gaseous Pt(CO)3(SMe2), name: tricarbonyl(dimethyl sulfide)platinum
functional: ωB97M-V//ωB97X-D3(BJ)
C 2p component of the MO hosting the attached electron after dissociation of the anion: 62 %
O 2p component of the MO hosting the attached electron after dissociation of the anion: 23 %
fraction of the fragmented anion's excess-electron orbital lying outside the occupied free-atom shells: 14 %
√⟨r²⟩ for the orbital holding the added electron in the fragmented anion: 2.4 Å